gaseous ICl⁺, doublet, cation of: iodine monochloride / ωB97X-D3(BJ) / q_Hirshfeld(I) 0.77 e / q_Hirshfeld(Cl) 0.23 e / Hirshfeld ρs(I) 0.75 / Hirshfeld ρs(Cl) 0.25
gaseous C6H5I⁺, doublet, cation of: iodobenzene / ωB97X-D3(BJ) / q_Hirshfeld(I) 0.44 e / Hirshfeld charge of the C atom with no attached H 0.00 e / least positive Hirshfeld partial charge among the CH groups 0.09 e / max. signed Hirshfeld charge on one CH group 0.17 e / Hirshfeld ρs(I) 0.42 / net Hirshfeld spin on the carbon centre with no bonded hydrogen neighbours 0.17
gaseous IF7⁻, doublet, anion of: iodine heptafluoride / ωB97X-D3(BJ) / q_Hirshfeld(I) 0.92 e / Hirshfeld q_min(F) -0.31 e / highest q_Hirshfeld among the F atoms -0.26 e / Hirshfeld ρs(I) 0.16 / minimum stockholder (Hirshfeld) spin population at an individual F atom 0.07 / maximum Hirshfeld Nα − Nβ on one F atom 0.17